## HfCo2Ni2Ga3 in P-4m2
MACE-MPA-0 (machine-learned potential) results
remark: doubtful: it relaxed to a cell whose proportions differ from the given one's by over 8%
energy of mixing from HfCo4Ga3 and HfNi4Ga3 in the P4/mmm structure: 13.76 meV/atom